DFT results

MoWS4, S_W[0] in a sheet, 36-site supercell / DFT-PBE / conduction band minimum below the vacuum level: 5.0 eV
(11-20) rhombohedral CdZnTe2 surface (R3m, No. 160), thickness t = 4.5 Å / PBEsol+D3(BJ) / conduction band minimum below the vacuum level: 3.4 eV
wurtzite GaAs (P63mc), (11-20) surface, 12.0 Å film / HSE06@PBE / conduction band minimum below the vacuum level: 3.6 eV; vs lab value: GaAs (F-43m): electron affinity = 4.07 eV (p-type)
rutile TiO2 (P42/mnm), (100) surface, 11.6 Å film / optB86b-vdW / conduction band minimum below the vacuum level: 5.8 eV; vs lab value: TiO2 (rutile, P42/mnm): electron affinity = 4 eV